Relaxed structures from a DFT study of these cases:
- a top Si atom (originally bonded to 4 O) carrying 3 HCOO (the surface has 3 H on its O atoms) on amorphous SiO2 with 1.4 free OH per nm²
- a top Si atom (originally bonded to 4 O) carrying 4 HCOO (the surface has 4 H on its O atoms) on amorphous SiO2 with 1.4 free OH per nm²
- the reaction Si(HCOO)3* + HCOOH(g) → Si(HCOO)4* + H* (on O) at a top Si atom (originally bonded to 4 O) on amorphous SiO2 with 1.4 free OH per nm²
- the reaction Si(HCOO)4* + 4 H* (on O) → Si vacancy holding 4 H + Si(HCOO)4(g) at a top Si atom (originally bonded to 4 O) on amorphous SiO2 with 1.4 free OH per nm²
- the reaction Si* + 4 HCOOH(g) → Si vacancy holding 4 H + Si(HCOO)4(g) at a top Si atom (originally bonded to 4 O) on amorphous SiO2 with 1.4 free OH per nm²

They can include metastable forms and reference structures, such as a clean host or a free molecule. Learned potentials proposed many of the starting structures, and made any amorphous part.

A slab (C4H16O66Si29), relaxed in r2SCAN+rVV10 with the first 34 atoms held:
115
Lattice="12.0481 0 0 -0.1842 12.0409 0 0 0 30" pbc="T T F"
H 6.495 8.504 6
H 1.397 2.37 6.221
H 5.891 4.253 6.189
H 11.44 11.547 6.235
O 0.269 11.591 6.618
O 0.771 2.226 6.933
O 8.161 3.645 7.092
H 10.633 4.226 7.212
Si 6.606 3.958 7.436
Si 6.571 8.685 7.449
Si 0.771 0.764 7.654
O 7.192 10.182 7.744
H 2.94 4.14 7.884
Si 9.444 3.98 8.027
O 5.941 2.668 8.148
O 7.549 7.546 8.092
O 5.076 8.57 8.086
O 2.237 0.405 8.21
O 6.488 5.182 8.481
O 9.145 0.083 8.704
O 11.695 0.874 8.784
O 9.067 5.368 8.81
O 3.884 10.753 8.875
O 9.703 2.679 8.951
Si 7.654 6.183 8.968
Si 7.948 10.878 9.001
Si 3.326 0.06 9.346
Si 10.2 1.178 9.301
Si 4.285 9.267 9.312
O 8.806 9.659 9.647
O 2.968 8.441 9.835
O 6.863 11.426 10.101
O 5.329 9.28 10.562
O 2.308 11.819 10.685
Si 3.051 4.293 9.374
O 3.118 5.884 9.55
O 4.467 1.137 9.635
Si 5.364 2.455 9.62
O 4.422 3.69 10.028
O 1.825 3.661 10.237
O 6.699 2.316 10.521
O 7.353 6.405 10.545
Si 2.899 7.045 10.626
O 10.342 1.049 10.884
O 1.464 6.888 11.32
Si 9.115 9.445 11.265
O 9.075 3.198 11.6
O 11.734 3.175 11.647
Si 1.287 3.356 11.748
O 4.142 7.103 11.67
O 10.56 10.018 11.691
Si 7.046 11.531 11.699
Si 7.664 2.46 11.773
O 9.001 7.905 11.8
Si 10.429 2.306 11.922
Si 5.038 8.432 11.947
Si 7.651 6.981 12.028
Si 1.967 0.297 12.145
O 7.982 10.288 12.076
O 8.117 0.859 12.199
O 1.947 1.938 12.235
H 10.786 6.788 12.479
O 6.47 7.981 12.504
O 0.286 11.793 12.478
O 5.723 11.795 12.579
O 1.534 4.667 12.711
O 11.358 6.035 12.667
Si 0.915 6.201 12.69
O 4.221 9.399 12.919
O 6.814 3.031 12.977
Si 11.213 10.741 13.009
O 7.769 5.842 13.173
O 2.811 11.709 13.226
O 10.312 1.656 13.364
O -0.068 9.573 13.85
Si 9.078 0.618 13.914
O 1.371 7.257 13.856
Si 3.552 10.45 13.937
O 9.978 11.367 13.898
Si 5.944 12.014 14.233
O 7.536 11.665 14.404
Si 7.044 2.649 14.549
Si 1.095 8.691 14.581
Si 7.116 5.661 14.694
O 5.619 6.252 14.739
O 2.432 9.6 14.741
O 5.901 1.496 14.796
O 8.463 1.913 14.807
O 4.765 11.08 14.847
O 6.984 4.098 15.229
H 5.573 7.104 15.206
O 8.147 6.383 15.685
O 6.158 8.628 15.992
O 0.556 8.368 16.086
O -0.061 5.889 16.321
H 0.392 7.387 16.276
H 10.221 4.908 16.354
C 7.156 9.154 16.415
H 7.311 10.241 16.38
H 9.917 9.467 16.548
C 10.795 5.82 16.562
H 11.506 9.147 16.66
O 8.197 8.55 16.975
O 10.133 6.818 17.094
O 10.712 9.687 17.065
Si 8.405 6.844 17.268
O 6.646 6.406 17.797
O 8.271 5.025 17.906
H 10.471 9.272 18.036
C 7.041 5.237 18.083
H 6.358 4.472 18.45
O 8.63 7.22 19.031
O 10.171 8.868 19.303
C 9.373 8.014 19.701
H 9.257 7.894 20.786

A slab (C4H16O66Si29), relaxed in r2SCAN+rVV10 with the first 34 atoms held:
115
Lattice="12.0481 0 0 -0.1842 12.0409 0 0 0 30" pbc="T T F"
H 6.495 8.504 6
H 1.397 2.37 6.221
H 5.891 4.253 6.189
H 11.44 11.547 6.235
O 0.269 11.591 6.618
O 0.771 2.226 6.933
O 8.161 3.645 7.092
H 10.633 4.226 7.212
Si 6.606 3.958 7.436
Si 6.571 8.685 7.449
Si 0.771 0.764 7.654
O 7.192 10.182 7.744
H 2.94 4.14 7.884
Si 9.444 3.98 8.027
O 5.941 2.668 8.148
O 7.549 7.546 8.092
O 5.076 8.57 8.086
O 2.237 0.405 8.21
O 6.488 5.182 8.481
O 9.145 0.083 8.704
O 11.695 0.874 8.784
O 9.067 5.368 8.81
O 3.884 10.753 8.875
O 9.703 2.679 8.951
Si 7.654 6.183 8.968
Si 7.948 10.878 9.001
Si 3.326 0.06 9.346
Si 10.2 1.178 9.301
Si 4.285 9.267 9.312
O 8.806 9.659 9.647
O 2.968 8.441 9.835
O 6.863 11.426 10.101
O 5.329 9.28 10.562
O 2.308 11.819 10.685
Si 3.03 4.288 9.377
O 4.468 1.139 9.63
Si 5.36 2.462 9.624
O 3.091 5.879 9.568
O 4.405 3.693 10.025
O 1.805 3.653 10.242
O 7.34 6.409 10.545
O 6.67 2.359 10.56
Si 2.894 7.05 10.635
O 10.344 1.041 10.882
Si 9.123 9.448 11.255
O 1.472 6.919 11.356
O 9.073 3.18 11.607
O 10.577 10.006 11.645
O 11.724 3.155 11.685
O 4.152 7.094 11.679
Si 7.043 11.523 11.703
Si 7.661 2.445 11.802
Si 1.275 3.342 11.756
O 9.006 7.907 11.781
Si 10.415 2.278 11.943
Si 5.038 8.447 11.942
Si 7.667 6.988 12.022
Si 1.964 0.285 12.149
O 7.974 10.267 12.065
O 8.099 0.846 12.183
O 1.953 1.931 12.241
H 10.788 6.803 12.454
O 6.452 7.952 12.526
O 0.283 11.785 12.464
O 11.348 6.04 12.645
O 5.71 11.759 12.577
O 1.526 4.668 12.71
Si 0.906 6.206 12.703
O 4.2 9.385 12.914
O 6.869 3.012 13.049
Si 11.23 10.701 12.979
O 7.813 5.867 13.166
O 2.792 11.68 13.235
O 10.293 1.62 13.379
H 5.249 5.99 13.771
O -0.043 9.516 13.774
O 9.987 11.314 13.847
O 1.337 7.204 13.919
Si 9.097 0.55 13.964
Si 3.528 10.422 13.954
Si 5.943 11.966 14.236
O 7.531 11.591 14.368
Si 7.087 2.574 14.618
O 5.698 6.05 14.623
Si 1.062 8.669 14.633
O 5.917 1.443 14.812
Si 7.585 5.473 14.777
O 2.429 9.551 14.754
O 4.744 11.059 14.849
O 8.484 1.809 14.88
O 9.315 4.991 14.877
H 5.677 6.992 14.927
H 7.697 8.764 14.867
O 8.641 8.736 15.138
O 7.029 4.018 15.311
H 8.871 9.684 15.439
H 11.207 5.132 15.488
C 10.231 5.62 15.468
O 5.93 8.587 15.574
O 7.659 6.574 15.919
O 10.179 6.791 15.961
O 0.571 8.449 16.146
H 11.822 7.925 16.304
O 9.388 10.758 16.478
Si 8.688 7.634 16.686
C 6.207 8.832 16.753
O 7.329 8.604 17.344
C 9.971 10.047 17.287
O 9.868 8.757 17.376
H 5.465 9.313 17.406
O 9.545 4.703 17.671
H 10.669 10.472 18.019
O 8.773 6.768 18.181
C 9.11 5.529 18.446
H 8.958 5.3 19.512

A slab (C4H16O66Si29), relaxed in r2SCAN+rVV10 with the first 34 atoms held:
115
Lattice="12.0481 0 0 -0.1842 12.0409 0 0 0 30" pbc="T T F"
H 6.495 8.504 6
H 1.397 2.37 6.221
H 5.891 4.253 6.189
H 11.44 11.547 6.235
O 0.269 11.591 6.618
O 0.771 2.226 6.933
O 8.161 3.645 7.092
H 10.633 4.226 7.212
Si 6.606 3.958 7.436
Si 6.571 8.685 7.449
Si 0.771 0.764 7.654
O 7.192 10.182 7.744
H 2.94 4.14 7.884
Si 9.444 3.98 8.027
O 5.941 2.668 8.148
O 7.549 7.546 8.092
O 5.076 8.57 8.086
O 2.237 0.405 8.21
O 6.488 5.182 8.481
O 9.145 0.083 8.704
O 11.695 0.874 8.784
O 9.067 5.368 8.81
O 3.884 10.753 8.875
O 9.703 2.679 8.951
Si 7.654 6.183 8.968
Si 7.948 10.878 9.001
Si 3.326 0.06 9.346
Si 10.2 1.178 9.301
Si 4.285 9.267 9.312
O 8.806 9.659 9.647
O 2.968 8.441 9.835
O 6.863 11.426 10.101
O 5.329 9.28 10.562
O 2.308 11.819 10.685
Si 3.028 4.288 9.379
O 4.467 1.141 9.635
Si 5.361 2.464 9.626
O 3.056 5.879 9.565
O 4.409 3.698 10.021
O 1.81 3.645 10.253
O 7.324 6.443 10.522
O 6.671 2.347 10.57
Si 2.897 7.051 10.638
O 10.348 1.04 10.882
Si 9.117 9.44 11.255
O 1.488 6.93 11.394
O 9.08 3.168 11.618
O 10.559 10.037 11.645
O 11.741 3.147 11.714
O 4.167 7.085 11.65
Si 7.044 11.512 11.702
Si 7.666 2.436 11.809
Si 1.295 3.342 11.773
O 9.005 7.902 11.79
Si 10.427 2.273 11.945
Si 5.047 8.424 11.943
Si 7.651 6.983 12.007
O 7.978 10.267 12.071
Si 1.979 0.289 12.153
O 8.114 0.83 12.202
O 1.982 1.934 12.257
H 10.809 6.798 12.541
O 6.466 7.961 12.53
O 0.277 11.828 12.457
O 5.728 11.758 12.599
O 1.544 4.663 12.732
O 11.38 6.039 12.709
Si 0.939 6.208 12.742
O 4.203 9.371 12.909
Si 11.246 10.722 12.962
O 6.873 2.979 13.065
O 7.778 5.772 13.051
O 2.792 11.66 13.242
O 10.305 1.593 13.375
O 0.032 9.529 13.678
Si 9.099 0.539 13.947
O 10.016 11.292 13.911
O 1.377 7.204 13.967
Si 3.55 10.406 13.955
Si 5.968 11.943 14.257
O 7.56 11.574 14.402
Si 7.097 2.563 14.633
Si 1.085 8.693 14.603
O 9.301 4.715 14.694
Si 7.62 5.454 14.666
O 5.941 1.418 14.848
O 5.848 6.117 14.769
O 2.46 9.542 14.782
O 8.502 1.799 14.889
O 4.772 11.024 14.857
H 11.212 4.527 15.223
H 5.957 7.054 15.159
O 7.022 4.022 15.316
H 9.361 9.276 15.294
C 10.292 5.1 15.373
H 5.42 5.632 15.491
O 8.052 6.715 15.526
O 9.812 8.435 15.452
H 10.763 8.626 15.717
O 6.026 8.451 15.884
O 0.294 8.606 16.001
O 10.354 6.04 16.208
Si 8.987 7.265 16.755
C 6.72 8.932 16.766
H 0.482 8.195 16.892
O 7.901 8.575 17.194
H 6.357 9.816 17.312
O 6.256 5.949 17.645
O 10.214 7.904 17.802
O 8.487 6.129 17.986
C 7.277 5.669 18.231
O 0.275 7.475 18.344
C 11.133 7.237 18.453
H 7.293 4.964 19.077
H 10.764 6.454 19.13

A slab (C4H16O66Si29), relaxed in r2SCAN+rVV10 with the first 34 atoms held:
115
Lattice="12.0481 0 0 -0.1842 12.0409 0 0 0 30" pbc="T T F"
H 6.495 8.504 6
H 1.397 2.37 6.221
H 5.891 4.253 6.189
H 11.44 11.547 6.235
O 0.269 11.591 6.618
O 0.771 2.226 6.933
O 8.161 3.645 7.092
H 10.633 4.226 7.212
Si 6.606 3.958 7.436
Si 6.571 8.685 7.449
Si 0.771 0.764 7.654
O 7.192 10.182 7.744
H 2.94 4.14 7.884
Si 9.444 3.98 8.027
O 5.941 2.668 8.148
O 7.549 7.546 8.092
O 5.076 8.57 8.086
O 2.237 0.405 8.21
O 6.488 5.182 8.481
O 9.145 0.083 8.704
O 11.695 0.874 8.784
O 9.067 5.368 8.81
O 3.884 10.753 8.875
O 9.703 2.679 8.951
Si 7.654 6.183 8.968
Si 7.948 10.878 9.001
Si 3.326 0.06 9.346
Si 10.2 1.178 9.301
Si 4.285 9.267 9.312
O 8.806 9.659 9.647
O 2.968 8.441 9.835
O 6.863 11.426 10.101
O 5.329 9.28 10.562
O 2.308 11.819 10.685
Si 3.045 4.288 9.376
O 4.467 1.138 9.632
Si 5.365 2.456 9.622
O 3.103 5.88 9.564
O 4.42 3.692 10.028
O 1.82 3.65 10.235
O 6.694 2.321 10.529
O 7.331 6.428 10.532
Si 2.888 7.047 10.632
O 10.34 1.052 10.884
O 1.463 6.905 11.345
Si 9.113 9.439 11.264
O 9.064 3.196 11.609
O 11.729 3.178 11.656
Si 1.284 3.351 11.749
O 4.146 7.094 11.677
O 10.554 10.022 11.676
Si 7.046 11.524 11.702
Si 7.653 2.455 11.789
O 8.993 7.9 11.794
Si 10.421 2.307 11.922
Si 5.036 8.445 11.944
Si 7.648 6.978 12.022
Si 1.966 0.293 12.149
O 7.975 10.276 12.075
O 8.117 0.853 12.202
O 1.947 1.935 12.237
O 6.451 7.964 12.521
O 0.281 11.796 12.467
H 10.768 6.786 12.625
O 5.727 11.773 12.591
O 1.536 4.67 12.702
O 11.349 6.018 12.67
Si 0.904 6.201 12.705
O 4.185 9.393 12.898
O 6.795 3.002 12.996
Si 11.212 10.737 12.995
O 7.724 5.798 13.12
O 2.801 11.698 13.239
H 4.946 5.972 13.34
O 10.308 1.665 13.368
O -0.058 9.563 13.807
Si 9.073 0.617 13.913
O 1.342 7.246 13.884
Si 3.539 10.434 13.945
O 9.982 11.372 13.885
O 5.267 5.734 14.213
Si 5.953 11.977 14.252
O 7.55 11.643 14.406
Si 6.845 5.573 14.535
Si 7.025 2.627 14.578
Si 1.071 8.698 14.593
O 5.899 1.453 14.814
O 8.457 1.902 14.81
H 10.499 3.948 14.776
O 2.432 9.571 14.752
O 4.779 11.019 14.844
O 6.969 4.079 15.247
O 9.453 8.106 15.21
C 10.648 4.805 15.447
O 9.553 5.475 15.612
O 7.379 6.64 15.588
H 8.827 10.034 15.606
O 11.755 5.014 15.925
C 8.858 8.987 15.904
O 0.582 8.423 16.121
H 11.732 8.076 16.25
Si 8.788 6.787 16.471
O 8.292 8.557 16.948
H 0.511 5.754 17.004
H 1.324 7.086 17.106
O 10.37 7.136 17.34
O 1.107 6.286 17.637
O 8.299 5.906 17.848
O 6.222 6.691 18.3
C 7.096 5.885 18.437
H 0.436 6.68 18.393
C 10.456 7.327 18.615
H 7.026 5.012 19.106
O 11.521 7.216 19.228
H 9.543 7.604 19.152

A slab (C4H16O66Si29), relaxed in r2SCAN+rVV10 with the first 34 atoms held:
115
Lattice="12.0481 0 0 -0.1842 12.0409 0 0 0 30" pbc="T T F"
H 6.495 8.504 6
H 1.397 2.37 6.221
H 5.891 4.253 6.189
H 11.44 11.547 6.235
O 0.269 11.591 6.618
O 0.771 2.226 6.933
O 8.161 3.645 7.092
H 10.633 4.226 7.212
Si 6.606 3.958 7.436
Si 6.571 8.685 7.449
Si 0.771 0.764 7.654
O 7.192 10.182 7.744
H 2.94 4.14 7.884
Si 9.444 3.98 8.027
O 5.941 2.668 8.148
O 7.549 7.546 8.092
O 5.076 8.57 8.086
O 2.237 0.405 8.21
O 6.488 5.182 8.481
O 9.145 0.083 8.704
O 11.695 0.874 8.784
O 9.067 5.368 8.81
O 3.884 10.753 8.875
O 9.703 2.679 8.951
Si 7.654 6.183 8.968
Si 7.948 10.878 9.001
Si 3.326 0.06 9.346
Si 10.2 1.178 9.301
Si 4.285 9.267 9.312
O 8.806 9.659 9.647
O 2.968 8.441 9.835
O 6.863 11.426 10.101
O 5.329 9.28 10.562
O 2.308 11.819 10.685
Si 2.946 4.284 9.382
Si 5.336 2.507 9.625
O 2.978 5.876 9.588
O 4.479 1.145 9.651
O 4.323 3.696 10.006
O 1.72 3.638 10.257
O 6.645 2.62 10.557
O 7.387 6.39 10.559
Si 2.863 7.06 10.653
O 10.381 1.024 10.89
Si 9.18 9.493 11.238
O 1.458 6.938 11.431
O 10.663 10.015 11.592
O 9.143 3.173 11.738
O 4.148 7.097 11.658
O 9.06 7.948 11.733
Si 7.106 11.577 11.688
Si 7.662 2.507 11.783
Si 1.283 3.313 11.804
O 11.742 3.057 11.899
Si 5.075 8.413 11.921
O 8.039 0.941 11.963
Si 10.412 2.158 12.048
Si 7.75 7.02 12.006
O 8.067 10.339 12.069
Si 2.033 0.293 12.163
O 2.046 1.935 12.259
O 6.497 7.928 12.497
O 0.351 11.813 12.499
O 5.796 11.74 12.629
O 1.566 4.65 12.737
Si 0.986 6.194 12.801
H 10.877 6.844 12.827
O 11.406 6.036 12.897
O 4.317 9.366 12.948
Si 11.337 10.66 12.94
O 6.907 3.065 13.075
O 8.026 5.94 13.187
O 2.894 11.686 13.225
O 10.317 1.476 13.5
O 0.155 9.457 13.626
H 10.113 4.86 13.948
Si 3.656 10.447 13.944
O 10.12 11.145 13.896
O 1.504 7.181 13.994
H 9.368 9.239 14.317
Si 6.053 12 14.254
O 7.65 11.704 14.405
Si 9.335 0.457 14.452
Si 7.133 2.634 14.629
O 9.493 4.562 14.645
Si 1.211 8.691 14.599
H 9.468 3.575 14.717
O 9.34 8.33 14.653
O 5.998 1.473 14.849
Si 7.8 5.5 14.758
O 2.581 9.559 14.763
O 6.264 6.412 14.913
O 4.875 11.047 14.872
O 8.567 1.975 14.979
H 5.068 8.003 15.076
C 6.093 7.64 15.176
O 7.107 4.118 15.319
O 6.951 8.476 15.543
O 8.493 6.427 15.974
O 9.848 0.091 16.107
O 0.658 8.586 16.104
Si 8.655 8.235 16.172
H 11.752 8.506 16.242
O 8.804 10.08 16.271
H 9.134 5.988 16.73
C 9.542 10.998 16.688
O 10.254 7.994 16.991
H 10.104 10.868 17.614
O 10.085 5.874 17.7
C 10.655 6.968 17.67
O 7.857 8.108 17.715
H 11.585 7.128 18.224
C 8.118 8.687 18.874
O 9.013 9.46 19.115
H 7.391 8.364 19.634

A slab (C4H16O66Si29), relaxed in r2SCAN+rVV10 with the first 34 atoms held:
115
Lattice="12.0481 0 0 -0.1842 12.0409 0 0 0 30" pbc="T T F"
H 6.495 8.504 6
H 1.397 2.37 6.221
H 5.891 4.253 6.189
H 11.44 11.547 6.235
O 0.269 11.591 6.618
O 0.771 2.226 6.933
O 8.161 3.645 7.092
H 10.633 4.226 7.212
Si 6.606 3.958 7.436
Si 6.571 8.685 7.449
Si 0.771 0.764 7.654
O 7.192 10.182 7.744
H 2.94 4.14 7.884
Si 9.444 3.98 8.027
O 5.941 2.668 8.148
O 7.549 7.546 8.092
O 5.076 8.57 8.086
O 2.237 0.405 8.21
O 6.488 5.182 8.481
O 9.145 0.083 8.704
O 11.695 0.874 8.784
O 9.067 5.368 8.81
O 3.884 10.753 8.875
O 9.703 2.679 8.951
Si 7.654 6.183 8.968
Si 7.948 10.878 9.001
Si 3.326 0.06 9.346
Si 10.2 1.178 9.301
Si 4.285 9.267 9.312
O 8.806 9.659 9.647
O 2.968 8.441 9.835
O 6.863 11.426 10.101
O 5.329 9.28 10.562
O 2.308 11.819 10.685
Si 2.982 4.286 9.376
Si 5.343 2.492 9.618
O 3.024 5.877 9.573
O 4.475 1.142 9.652
O 4.355 3.696 10.015
O 1.757 3.631 10.241
O 6.681 2.539 10.508
O 7.357 6.414 10.543
Si 2.869 7.054 10.641
O 10.391 1.055 10.89
Si 9.169 9.485 11.248
O 1.451 6.907 11.385
O 10.647 10.023 11.599
O 9.123 3.19 11.705
O 4.132 7.106 11.668
Si 7.114 11.574 11.689
Si 7.665 2.488 11.756
O 11.753 3.134 11.838
Si 1.309 3.323 11.784
O 9.015 7.962 11.765
Si 5.061 8.419 11.939
O 8.063 0.929 12.009
Si 10.431 2.228 12.011
Si 7.715 7.022 11.996
O 8.067 10.345 12.079
Si 2.033 0.285 12.165
O 2.023 1.926 12.258
O 6.467 7.916 12.528
O 0.363 11.784 12.505
O 1.639 4.643 12.722
O 5.833 11.727 12.672
Si 1.011 6.178 12.769
O 11.458 6.136 12.899
Si 11.308 10.67 12.944
O 6.827 3.05 12.994
O 4.275 9.373 12.958
O 7.968 5.886 13.115
O 2.898 11.696 13.243
H 10.986 5.391 13.302
O 10.375 1.558 13.463
O 0.103 9.466 13.673
O 1.584 7.209 13.925
O 10.119 11.224 13.889
Si 3.653 10.454 13.969
Si 6.088 11.996 14.292
Si 9.359 0.537 14.366
Si 7.103 2.662 14.546
O 9.724 4.529 14.496
Si 1.215 8.675 14.533
O 7.685 11.701 14.533
H 9.705 3.564 14.638
Si 8.26 5.248 14.57
O 5.994 1.488 14.846
O 8.535 2.004 14.846
O 2.53 9.604 14.812
O 4.882 11.052 14.901
O 7.164 4.177 15.185
O 8.336 6.513 15.619
O 10.114 0.536 15.992
H 9.461 7.424 15.993
O 0.483 8.403 15.991
H 11.087 8.149 16.196
H 8.074 6.324 16.549
O 10.104 8.042 16.519
O 9.536 10.484 16.609
H 0.926 8.581 16.844
C 10.035 11.627 16.799
O 7.753 8.902 17.328
H 10.592 11.828 17.717
Si 9.543 9.101 17.759
O 8.201 6.172 18.245
C 7.443 9.753 18.217
O 11.069 9.6 18.304
H 6.41 10.049 18.392
O 1.02 8.709 18.682
O 8.421 10.222 18.866
O 9.449 7.893 19.026
C 8.865 6.72 19.096
C -0.085 8.99 19.075
H 9.046 6.247 20.072
H 11.63 8.798 20.104

A slab (C4H16O66Si29), relaxed in r2SCAN+rVV10 with the first 34 atoms held:
115
Lattice="12.0481 0 0 -0.1842 12.0409 0 0 0 30" pbc="T T F"
H 6.495 8.504 6
H 1.397 2.37 6.221
H 5.891 4.253 6.189
H 11.44 11.547 6.235
O 0.269 11.591 6.618
O 0.771 2.226 6.933
O 8.161 3.645 7.092
H 10.633 4.226 7.212
Si 6.606 3.958 7.436
Si 6.571 8.685 7.449
Si 0.771 0.764 7.654
O 7.192 10.182 7.744
H 2.94 4.14 7.884
Si 9.444 3.98 8.027
O 5.941 2.668 8.148
O 7.549 7.546 8.092
O 5.076 8.57 8.086
O 2.237 0.405 8.21
O 6.488 5.182 8.481
O 9.145 0.083 8.704
O 11.695 0.874 8.784
O 9.067 5.368 8.81
O 3.884 10.753 8.875
O 9.703 2.679 8.951
Si 7.654 6.183 8.968
Si 7.948 10.878 9.001
Si 3.326 0.06 9.346
Si 10.2 1.178 9.301
Si 4.285 9.267 9.312
O 8.806 9.659 9.647
O 2.968 8.441 9.835
O 6.863 11.426 10.101
O 5.329 9.28 10.562
O 2.308 11.819 10.685
Si 2.986 4.285 9.378
Si 5.351 2.49 9.623
O 3.04 5.878 9.571
O 4.479 1.14 9.651
O 4.355 3.691 10.015
O 1.757 3.655 10.252
O 6.685 2.554 10.516
O 7.359 6.424 10.54
Si 2.878 7.054 10.636
O 10.378 1.042 10.889
Si 9.163 9.478 11.248
O 1.446 6.912 11.367
O 10.65 9.994 11.586
O 9.132 3.183 11.73
O 4.127 7.112 11.677
Si 7.113 11.573 11.692
Si 7.667 2.492 11.772
O 11.746 3.105 11.814
Si 1.29 3.323 11.784
O 9.031 7.935 11.789
Si 5.05 8.434 11.943
O 8.056 0.928 12.002
Si 10.428 2.202 12.03
Si 7.687 7.018 12.002
O 8.06 10.33 12.073
Si 2.03 0.296 12.161
O 2.028 1.938 12.254
H 10.882 6.781 12.469
O 6.467 7.944 12.518
O 0.356 11.793 12.477
O 1.576 4.656 12.732
O 5.83 11.72 12.67
Si 0.999 6.196 12.752
O 11.423 6.103 12.896
Si 11.308 10.676 12.923
O 6.838 3.06 13.009
O 4.254 9.384 12.952
O 7.891 5.857 13.115
O 2.886 11.707 13.246
O 10.398 1.516 13.469
O 0.131 9.46 13.611
O 1.557 7.204 13.923
O 10.121 11.202 13.869
Si 3.651 10.472 13.97
Si 6.099 12.005 14.291
Si 9.373 0.523 14.398
H 10.084 5.39 14.526
Si 1.221 8.689 14.514
O 7.688 11.671 14.522
Si 7.151 2.661 14.556
Si 7.835 5.559 14.718
O 6.018 1.493 14.837
O 8.558 1.979 14.847
O 2.528 9.612 14.812
O 4.881 11.061 14.895
O 7.153 4.162 15.218
O 9.429 5.623 15.203
O 7.085 6.805 15.414
H 9.851 7.021 15.771
H 11.146 8.165 15.911
O 0.455 8.377 15.944
O 10.082 7.987 16.004
O 10.034 0.419 16.051
H 6.963 6.823 16.366
O 9.746 10.271 16.433
H 0.57 8.887 16.774
C 9.94 11.46 16.807
H 6.035 10.382 16.999
O 7.642 9.189 17.135
Si 9.246 8.759 17.286
C 7.068 10.377 17.367
H 10.248 11.67 17.833
O 8.718 7.218 17.907
O 7.598 11.301 17.925
O 0.112 9.539 18.297
C 9.592 6.334 18.385
O 10.784 6.503 18.442
H 9.087 5.419 18.725
O 9.971 9.215 18.744
C 11.221 9.488 19.058
H 11.323 9.692 20.131
